Calculated properties

GGA-PBE predicts that HfCo2PtSi4 (Pm) has a mean distance from the Pt site to its 13 nearest neighbours of 2.851 Å.